DFT results

Task: estimate the rev-vdW-DF2 result for *TiNF₂ + *H → *TiNF + *HF on the mixed N/Ti-terminated TiN(100) surface (remark: freeing the products takes more than this barrier; a reactant or product has no intact minimum).
Answer: Ti–F distance in the transition state, breaking bond 3.23 angstrom, F···H distance in the TS geometry (bond making) 0.99 angstrom, TS imaginary mode frequency with a frozen slab (absolute value) 76 cm-1, net Bader charge of the adsorbate at the transition state -0.63 e and ZPE correction to E_a,fwd 0.07 eV

Q: What does rev-vdW-DF2 give for TiF₄* + AlI₃* -> AlFI₃* + TiF₃* on γ-TiAl(110) with Al termination (remark: a reactant or product has no intact minimum)?
A: The Ti–F distance in the transition state, breaking bond is 2.63 angstrom, the F···Al distance in the TS geometry (bond making) is 2.33 angstrom, the TS imaginary mode frequency with a frozen slab (absolute value) is 74 cm-1 and the net Bader charge of the adsorbate at the transition state is -2.95 e.